## Hf3TiS5Se3, neutral Se vacancy (site 1 of 3) in a sheet, 36-atom cell
HISS results
largest local spin magnetic moment μ$_{spin}$: 0.810 Bohr magnetons

## (11$\bar{2}$0) CoSnMgF$_6$ surface (No. 149), t$_{film}$ = 8.0 Å
HISS results
largest local spin magnetic moment μ$_{spin}$: 2.736 Bohr magnetons

## Fe4Pt5Ni (P4/mmm), (101) surface, 10.6 Å film
HISS results
remark: doubtful: the cells may be in different spin or electronic states, so their differences needn't come from the stated change
largest local spin magnetic moment μ$_{spin}$: 3.537 Bohr magnetons

## CuCl$_4$ (No. 12)
HSE06+D3(BJ) results
largest local spin magnetic moment μ$_{spin}$: 0.610 Bohr magnetons
optical transition energy (median): 10.82 eV

## CrAlF6 (R-3)
DFT (LDA) results
largest local spin magnetic moment μ$_{spin}$: 2.942 Bohr magnetons

## EuPO4 (P21/c)
HSE12s results
largest local spin magnetic moment μ$_{spin}$: 5.976 Bohr magnetons

## MnLiCsTe$_2$ (No. 119)
MS0 results
remark: not the ground state
largest local spin magnetic moment μ$_{spin}$: 4.432 Bohr magnetons

## (11$\bar{2}$0) CoSb$_2$O$_6$ surface (No. 162), t$_{film}$ = 10.4 Å
DFT-HSE06 results
remark: not the ground state
largest local spin magnetic moment μ$_{spin}$: 2.766 Bohr magnetons

## Ni$_2$LiIO$_6$ (No. 146), neutral V$_{\mathrm{I}}$, supercell of 40 atoms
PBEsol+SOC results
largest local spin magnetic moment μ$_{spin}$: 1.373 Bohr magnetons
largest single-atom μ$_{orb}$ (magnitude): 0.103 Bohr magnetons

## TlOsO$_3$ (No. 148), neutral Tl$_{\mathrm{Os}}$, supercell of 40 atoms
DFT-r2SCAN results
remark: doubtful
largest local spin magnetic moment μ$_{spin}$: 1.262 Bohr magnetons

## (0 0 1) Bi$_2$FeF$_8$ surface (No. 12), t$_{film}$ = 8.8 Å
r²SCAN+rVV10 results
largest local spin magnetic moment μ$_{spin}$: 3.556 Bohr magnetons

## (0 1 0) Ti$_2$V$_2$O$_7$ surface (No. 2), t$_{film}$ = 15.0 Å
SCAN+rVV10 results
largest local spin magnetic moment μ$_{spin}$: 1.870 Bohr magnetons